Computed values

According to PBEsol ΔSCF on r2SCAN+rVV10 geometries, an O atom (bonded to C and Hf, and to Si of the surface) of intact adsorbed Hf(OMe)4 on amorphous SiO2 with 4.1 Si-CH3 per nm² (coverage 0.69 per nm²) (remark: its lab check passed, but had no case like this; one small patch, and a learned potential made the glass) has an O 1s binding energy (referenced to the vacuum level of the adsorbate-free surface, calibrated to one measured line) of 537.83 eV and an O 1s CLS relative to the substrate component of 0.52 eV.

At the HSE06 ΔSCF on r2SCAN+rVV10 geometries level, a surface O atom (bonded to 3 Hf, and to Si of the adsorbate; 1.1 Å below the adsorbate-free surface's top heavy atom) beside the adsorbed product of the step O-H* + SiCl4 → O-SiCl3* + HCl on hydroxylated monoclinic HfO$_{2}$(-111) surface (2.3 terminal OH/nm², 2.3 bridging OH/nm²) (surface coverage 0.76 nm⁻²) (remark: its lab check passed, but had no case like this; the product may have lower forms) shows an O 1s binding energy (referenced to the vacuum level of the adsorbate-free surface, calibrated to one measured line) of 535.70 eV and an O 1s CLS relative to the substrate component of 0.50 eV.

According to r2SCAN ΔSCF on r2SCAN+rVV10 geometries, a surface O atom (bonded to H and 2 Al; donating an H bond to F; 0.2 Å below the adsorbate-free surface's top heavy atom) beside reacted HF (split into F (on Al) and H (on O)) on clean amorphous Al$_{2}$O$_{3}$ surface (surface coverage 0.90 nm⁻²) (remark: its lab check passed, but had no case like this; one small patch, and a learned potential made the glass; other products may be lower) has an O 1s binding energy (referenced to the vacuum level of the adsorbate-free surface, calibrated to one measured line) of 538.16 eV, an O 1s CLS relative to the substrate component of 1.29 eV, an initial-state term of ΔE$_{B}$(O 1s) relative to the substrate line of 0.50 eV and a final-state contribution to the O 1s core-level shift relative to the substrate peak of 0.79 eV.